Calculated properties

PBEsol ΔSCF on HSE06 geometries predicts that an O atom (bonded to 1 Si at 1.64 Å and 1 Zr at 1.96 Å with an angle of 128°; 2.0 Å into the amorphous SiO2 from the SiO2/ZrO2 interface nearest the channel's upper face) in a stack of ZrO2/SiO2 on Si(001) (remark: atoms' shifts narrowly missed their lab check; one small model of the interface; a final state kept from drawing electrons into an empty level) has a core-level O 1s binding-energy shift (relative to the mean line inside the amorphous SiO2 on the channel's upper face) of -0.79 eV, an initial-state part of the O 1s shift (relative to the mean line inside the amorphous SiO2 on the channel's upper face) of -0.17 eV and a final-state (screening) part of the O 1s shift (relative to the mean line inside the amorphous SiO2 on the channel's upper face) of -0.62 eV.
r2SCAN-D4/SMD//B3LYP-D4 gives the aqueous cleavage of the Ti-O bond of Ti(OH)3-OSi(OH)3 (a cluster model of a silicate of Ti) by HF (3 further explicit waters, etchant at 1 mol/L, a path on which the metal first binds the new group) (remark: this method missed its lab check; includes the metal's uptake of water; the metal may hold too few waters; forms with a further bridge, which can be much lower, were left out) a Gibbs energy of the reactant complex relative to the separated reactants (25 °C) of -0.4 kJ/mol, a Gibbs energy of the first transition state relative to the separated reactants (Ti-F forms and H transfer, 25 °C) of 10.0 kJ/mol, a Gibbs energy of the first intermediate relative to the separated reactants (with the bond whole and a new group other than water on the metal, 25 °C) of -36.8 kJ/mol, a Gibbs energy of the second transition state relative to the separated reactants (H transfer, 25 °C) of -6.3 kJ/mol, a Gibbs energy of the second intermediate relative to the separated reactants (with the bond whole and a new group other than water on the metal, 25 °C) of -4.3 kJ/mol and a Gibbs energy of the third transition state relative to the separated reactants (Ti-O breaks, 25 °C) of -1.9 kJ/mol.
optB88-vdW//rev-vdW-DF2 predicts that the reaction CH2OH* → CHOH* + H* on N-terminated ε-TaN(10-11) (remark: not checked against measurements) has a reaction energy (each species adsorbed separately) of -0.56 eV.
DFT-HSE06 gives the vacancy–As complex (V_O–As_Si) in alpha-quartz SiO₂ [P3₂21] (charge 0, spin 1/2, about C1 symmetry, nucleus: O with 1 Si at 1.62 Å and 1 As at 1.77 Å, 3.42 Å from the atom with the most spin) a principal ¹⁷O hyperfine value (smallest in size) of 7.71 MHz, a principal ¹⁷O hyperfine value (middle in size) of 13.2 MHz, a principal ¹⁷O hyperfine value (largest in size) of 15.7 MHz and a core-polarization part of the isotropic ¹⁷O hyperfine coupling of 0.57 MHz.
RPBE on rescaled r2SCAN geometries gives boron trapped by the nitrogen vacancy in TiN [Fm3̄m] (B coordination: 6 Ti, incl. E_f(V_N) vs. elemental N, B source: B₂H₆, H₂ released) (remark: not checked against measurements) a solution energy (without zero-point energy) of 2.09 eV and a solution energy (with zero-point energy from r2SCAN) of 1.79 eV.
DFT-PBEsol gives Cd-substituted wurtzite ZnS (25% cation-site substitution) (stress-free, Zn₃₆Cd₁₂S₄₈ SQS supercell, one configuration) (remark: not checked against measurements) a lattice constant a of 3.865 Å and a lattice constant c of 6.329 Å.
r2SCAN+rVV10 gives the reaction Si-H* + Ru(PhEt)(Et-chd) → Si-Ru(PhEt)(Et-chd·H)* (Ru(PhEt)(Et-chd) = (1-ethyl-1,4-cyclohexadiene)(ethylbenzene)ruthenium) on Si(100)-(2×1) with H-Si-Si-H surface dimers (one H per dimer atom) (lateral cell area: 1.18 nm²) (remark: this method missed its lab check on barriers; a lower path may exist; crowded by its periodic images) an activation barrier (from the adsorbed state) of 1.37 eV and a transition-state energy (relative to the separated reactants) of 0.74 eV.
ωB97X-D3(BJ) predicts that gaseous Hf(vinyl)(OMe)3 (name: trimethoxo(vinyl)hafnium) has a Hirshfeld charge on the Hf atom of 0.83 e, a Hirshfeld charge on the vinyl ligand of -0.22 e and a Hirshfeld charge on each methoxo ligand of -0.20 e.
DFT-HSE06 predicts that F on O's site in amorphous In-Ga-Zn oxide (In:Ga:Zn = 5:1:6) (at an O site originally bonded to Zn at 1.90 Å, Zn at 1.93 Å, In at 2.09 Å) (remark: a learned potential made the glass; not checked against measurements; one site in one model; the ion has left its site, so it's more like an interstitial near a neutral vacancy; includes a lasting rearrangement of the glass) has a transition level below conduction band (+1/-1) of -1.01 eV.
ωB97M-V/SMD//B3LYP-D4 gives H₃O⁺-mediated Ga–P bond hydrolysis in Ga(OH)₂(H₂O)–PH₂ (GaP cluster model) in aqueous solution (4 additional explicit water molecules, 1 M etchant, hydrolysis) (remark: this method missed its lab check; the metal has fewer neighbors than in many solids, so may react far more easily than its film; the metal may hold too few waters; ωB97M-V's barriers on metals are below measured ones) a gas-phase electronic part of the Gibbs energy barrier at 25 °C of 99.0 kJ/mol, a continuum solvation part of the Gibbs energy barrier at 25 °C of -19.0 kJ/mol, a zero-point part of the Gibbs energy barrier at 25 °C of -12.3 kJ/mol, a thermal enthalpy part of the Gibbs energy barrier at 25 °C of -2.3 kJ/mol and an entropic (-TΔS) part of the Gibbs energy barrier at 25 °C of 5.1 kJ/mol.
rev-vdW-DF2//r2SCAN+rVV10 predicts that the reaction [C4H9S]* + SiH3(NiPr2) → NiPr2* + [C4H9S]SiH3 (SiH3(NiPr2) = (diisopropylamino)silane) at a full inhibitor layer of butanethiol (bound by BuSH → C4H9S* + ½ H2; 5.9 per nm²), less one molecule per cell, on clean molybdenum (110) surface (lateral cell area: 1.54 nm²) (remark: not checked against measurements; from a constrained structure, not a true saddle) has a transition-state energy (relative to the separated reactants) of 3.71 eV and an activation barrier (from the adsorbed state) of 4.14 eV.
scalar-relativistic LDA predicts that an isolated pair of neutral Si and Sn atoms (lowest electronic state found, classical scattering by the repulsive part of the potential, by centre-of-mass energy) (remark: not checked against measurements) has a momentum-transfer cross section (at 100 eV) of 3.81 Å², a momentum-transfer cross section (at 300 eV) of 2.33 Å² and a momentum-transfer cross section (at 1000 eV) of 1.22 Å².
RPBE predicts that H in hcp Ru at the symmetric tilt grain boundary with boundary plane (101̄1) and rotation axis [12̄10] (A = 0.66 nm² per solute) (remark: the same calculation in r2SCAN missed its lab check) has a segregation energy from an interstitial site in bulk Ru (negative if bound) (most stable site) of -0.06 eV.
LAK predicts that AlB2-type ScB2 [P6/mmm] (remark: not checked against measurements) has a ballistic conductance per area (across the (0001) plane) of 0.640 ×10¹⁵ S/m², a ballistic conductance per area (across the (10-10) plane) of 0.716 ×10¹⁵ S/m², a ballistic conductance per area (across the (11-20) plane) of 0.712 ×10¹⁵ S/m², a ballistic conductance per area (across the (10-11) plane) of 0.696 ×10¹⁵ S/m² and a ballistic conductance per area (mean over all planes) of 0.696 ×10¹⁵ S/m².
LAK on r2SCAN geometries gives a Zn atom (neighbours O at 1.93, 1.94, 2.05 and 2.05 Å; H at 1.87 Å; nearest metal Zn at 2.85 Å; 1.87 Å from the defect) at interstitial H (charge 0; as H on metal; nearest metals Zn at 1.7 Å, Zn at 1.9 Å, Zn at 2.5 Å, Zn at 3.1 Å and Zn at 3.1 Å) in amorphous InZnO_x (In/Zn = 1/1) (remark: a learned potential made the glass; the structure isn't a minimum in HSE06; the isotropic part lacks core polarization; this form is never the stable one in HSE06) an isotropic ⁶⁷Zn hyperfine coupling of -39.9 MHz, a principal ⁶⁷Zn hyperfine value (smallest in size) of -31.5 MHz, a principal ⁶⁷Zn hyperfine value (middle in size) of -35.8 MHz and a principal ⁶⁷Zn hyperfine value (largest in size) of -52.4 MHz.
HSE06 on r2SCAN geometries predicts that an O vacancy (charge +1; the missing O was bonded to 1 In and 2 Zn; nearest metals In at 2.0 Å, Zn at 2.5 Å, Zn at 2.9 Å, Zn at 2.9 Å and Zn at 3.0 Å) in amorphous In-Ga-Zn-O (In:Ga:Zn = 1:3:6) (remark: not checked against measurements; a learned potential made the glass; it may ionize in a larger cell; this form is never the stable one in HSE06) has a standard deviation of the whole ESR pattern from In, Ga and H hyperfine splittings of 638.2 mT, a standard deviation of the whole ESR pattern from In, Ga and H hyperfine splittings (without the nucleus that adds most) of 25.5 mT and a participation ratio of the spin (as a share of a cell of about 150 atoms) of 0.028.
r2SCAN with a full core hole gives an O atom (neighbours Zn at 1.87 Å (which has 4 O), Zn at 1.97 Å (5 O), In at 2.04 Å (6 O)) in a-InGaZnO₄ (defect-free, melt-quenched sample 7, broadened by 1 eV, energy scale aligned to the experimental peak of ZnO) (remark: not checked against measurements; a learned potential made the glass) a peak cross-section of the O K-edge absorption (1st of 3 peaks) of 0.72 Mb, a peak cross-section of the O K-edge absorption (2nd of 3 peaks) of 0.88 Mb and a peak cross-section of the O K-edge absorption (3rd of 3 peaks) of 0.89 Mb.
harmonic transition-state theory on r2SCAN+rVV10//rev-vdW-DF2 predicts that Al(CH₃)₂BrCl(ads) → Al(CH₃)₂Br(ads) + Cl(ads) on Al₃Sc(111) with mixed Al/Sc termination (remark: the same calculation in rev-vdW-DF2 missed its lab check on barriers) has a log10 of the forward rate constant in s⁻¹ (200 °C) of 10.2, a log10 of the forward rate constant in s⁻¹ (300 °C) of 10.6, a log10 of the forward rate constant in s⁻¹ (400 °C) of 10.8 and a log10 of the backward rate constant in s⁻¹ (300 °C, per site at unit coverages) of 7.8.
rev-vdW-DF2 gives the band of the bend of NH bonded to two Si (the lower in wavenumber of 2 such; 2 modes per cell) at the reacting site before the step N-H* + MoF6 → N-MoF5* + HF on β-Si₃N₄(0001) surface terminated with 6.0 NH₂ and 6.0 NH per nm² (lateral cell size 1.5 nm²) (remark: not checked against measurements) an infrared intensity (per cell, field normal to the surface) of 0.1 km/mol.
DFT-r2SCAN gives the N-for-O substitution in amorphous In-Ga oxide with 2 In to every 1 Ga (O site originally coordinated by two Ga (1.85, 1.87 Å) and one In (2.30 Å), Fermi level at the CBM, referenced to ½N₂ and ½O₂) (remark: a learned potential made the glass; not checked against measurements, and a related check on crystals missed; one site in one model; may include the glass's own relaxation) a formation energy (charge +1) of 4.98 eV and a formation energy (charge -1) of 4.41 eV.
PBE0-D3(BJ)//ωB97X-D3(BJ) predicts that dissociative electron ionisation of isolated Sn(SH)₂ (products: Sn(SH), SH⁺, 2 e⁻) (remark: not checked against measurements) has a thermochemical threshold energy at 0 K of 13.46 eV.
r2SCAN+rVV10//rev-vdW-DF2 gives Ir(C₂H₅)Cl₂ adsorbed on the Ir(111) surface (remark: the same calculation in rev-vdW-DF2 missed its lab check; some starts fell apart, so it may be short-lived) a formation energy (against Ir(s), CH4(g), HCl(g) and H2(g)) of 0.03 eV.
r2SCAN + harmonic transition-state theory gives H migration by the interstitial mechanism in NbAl3 [I4/mmm] (no tunneling, in the fastest direction, within the (001) plane) (remark: not checked against measurements) a log10 of the diffusivity in m²/s (100 °C) of -13.2, a log10 of the diffusivity in m²/s (400 °C) of -9.9, a log10 of the diffusivity in m²/s (800 °C) of -8.4, an activation energy of diffusion (Arrhenius slope at 400 °C) of 0.54 eV and a log10 of the diffusion prefactor D0 in m²/s (400 °C) of -5.9.
DFT-r2SCAN predicts that an O atom (neighbours In at 2.12 Å (which has 5 O), In at 2.13 Å (5 O), In at 2.21 Å (5 O), In at 2.44 Å (6 O); 1.59 Å from the defect) at an O vacancy (charge +2; the missing O was bonded to 3 In; nearest metals In at 2.3 Å, In at 2.4 Å, In at 2.5 Å, In at 2.8 Å and Ga at 3.7 Å) in amorphous In-Ga oxide (In:Ga = 3:1) (remark: such values missed their lab check; a learned potential made the glass) has a quadrupole coupling C_Q of ¹⁷O of -2.79 MHz and a field-gradient asymmetry η of 0.21.
HSE06 on r2SCAN geometries gives substitutional Mn on the Al sublattice at an anti-phase boundary on (110) in AlAs [F4̄3m] (with an in-plane translation away from the ideal structure, q = -1) (remark: not checked against measurements; the reference site may not be converged) a segregation energy (on the site nearest the fault plane, negative if bound) of 0.463 eV and a segregation energy (on the lowest site near the fault, negative if bound) of -0.093 eV.
harmonic transition-state theory on RPBE//rev-vdW-DF2 gives the reaction PH2* → PH* + H* on Ni/Si-terminated NiSi(111) (remark: the surface itself rearranges) a log10 of the forward rate constant in s⁻¹ (200 °C) of 8.8, a log10 of the forward rate constant in s⁻¹ (300 °C) of 9.4, a log10 of the forward rate constant in s⁻¹ (400 °C) of 9.9 and a log10 of the backward rate constant in s⁻¹ (300 °C, per site at unit coverages) of 5.5.
ωB97M-V/SMD//B3LYP-D4 predicts that the aqueous cleavage of the Si-Si bond of Si(OSiH3)(SiH3)(OH)-SiH3 (a cluster model of silicon with oxygen) by water (3 further explicit waters, in pure water, associative path) (remark: this method missed its lab check) has a Gibbs energy barrier at 25 °C (largest rise from the reactants or any minimum reached first) of 87.7 kJ/mol and a log10 of the Eyring rate per bond in s⁻¹ (25 °C, in pure water) of -2.6.
ωB97M-V//ωB97X-D3(BJ) predicts that gaseous SeOF4 (name: tetrafluorooxoselenium) (remark: not checked against measurements) has a vertical ionization energy of 13.14 eV, an adiabatic ionization energy of 12.17 eV, a vertical electron affinity of 1.65 eV and an anion vertical detachment energy of 5.39 eV.
scalar-relativistic r2SCAN predicts that an isolated B⁰–Ne⁰ atom pair (lowest electronic state found, head-on collision, vs. center-of-mass energy) (remark: not checked against measurements) has a distance of closest approach (at 1 eV) of 1.711 Å, a distance of closest approach (at 3 eV) of 1.324 Å, a distance of closest approach (at 10 eV) of 1.003 Å, a distance of closest approach (at 30 eV) of 0.786 Å, a distance of closest approach (at 100 eV) of 0.578 Å and a distance of closest approach (at 300 eV) of 0.4004 Å.
r2SCAN-D4/SMD//B3LYP-D4 predicts that Si-H scission by H2O (aq., SiH(GeH₃)F-H cluster for SiGe) (3 additional explicit water molecules, pure water, associative mechanism) (remark: this method missed its lab check; the change with temperature is unreliable) has a log10 of the Eyring rate per bond in s⁻¹ (80 °C, in pure water) of 3.6 and a log10 of the Eyring rate per bond in s⁻¹ (160 °C, in pure water) of 3.6.
binary-encounter-Bethe (BEB) theory on Hartree-Fock orbitals with an ωB97M-V threshold predicts that gaseous Mo(PF3) (name: (trifluorophosphine)molybdenum) (remark: not checked against measurements; Hartree-Fock's electronic state may differ from DFT's; a ground state's spin is unsure) has a total electron-impact ionization cross section at 50 eV of 10.2 Å², a total electron-impact ionization cross section at 70 eV of 11.0 Å², a total electron-impact ionization cross section at 100 eV of 11.1 Å², a total electron-impact ionization cross section at 200 eV of 9.38 Å², a total electron-impact ionization cross section at 500 eV of 5.85 Å² and a total electron-impact ionization cross section at 1000 eV of 3.64 Å².
PBEsol on r2SCAN geometries predicts that Na diffusing by the vacancy mechanism in MoSi₂ [I4/mmm] (Si-site substitutional–vacancy pair, vacancy also on the Si site) (remark: not checked against measurements; activation energies built on it missed their lab check) has a migration barrier (within the (001) plane) of 1.01 eV, a upper bound on the migration barrier (in all three dimensions) of 1.82 eV and a top of the highest hop in which the guest moves (above the lowest guest-vacancy pair) of 0.22 eV.